With PET-OMat-S (machine-learned potential), we obtain for orthorhombic CoPdNi₄ (Cmmm, orthorhombic) a volume of 11.6 Å³ per atom. With HSE06, we obtain for hexagonal Zr₄InAl (P-6m2, hexagonal) a volume of 21.4 Å³ per atom. With r2SCAN, we obtain for monoclinic SrAl₄S₇ (C2/c, monoclinic) (ε_[010] = +2%, uniaxial) a volume of 24.7 Å³ per atom. With r2SCAN, we obtain for monoclinic CsK₃RbF₅ (Cm, monoclinic) a volume of 21.1 Å³ per atom.